Simulation summary

At the RPBE level, the (201) facet of Sc4GeTe3 in Cmmm, orthorhombic (remark: on (201), N next to Sc, H to Ge and Sc) shows a barrier to splitting gaseous NH3 in RPBE of 0.52 eV, a barrier to splitting adsorbed NH3 in RPBE of 1.22 eV and a transition-state energy for splitting NH3 in RPBE of 0.52 eV.